Computed values

[PBE] La2Cu2I in #187: ρ = 6.33 g/cm³, cohesive energy E_c = 3.97 eV/atom, electronic density of states at the Fermi level N(E_F) = 0.72 per eV per atom
[r2SCAN] CsCuTiSe3 in #36: ρ = 5.07 g/cm³, cohesive energy E_c = 3.97 eV/atom
[r2SCAN+U] MgFe2O4 in R3m: ρ = 4.45 g/cm³, formation energy ΔE_cp relative to the most competing phases = 31 meV/atom [experimental value: MgFe2O4 (spinel, Fd-3m): density 4.52 g/cm³ (X-ray density)]
[PBEsol] TlCu2VO4 in #114: ρ = 5.83 g/cm³